1. vanadium bismuth oxide (VBiO3) (Pnma): HSE12 calculated band gap 2.57 eV
2. intermetallic ScTiAg4 (P4/mmm): SevenNet-l3i5 (machine-learned potential) lowest optical phonon at the zone centre (negative if imaginary) 79.09 cm⁻¹
3. lithium strontium antimonide (LiSrSb) (P4/nmm): HSE calculated band gap 1.26 eV
4. La2BiSbO8 (C2): GGA-PBEsol volume 14.2 Å³/atom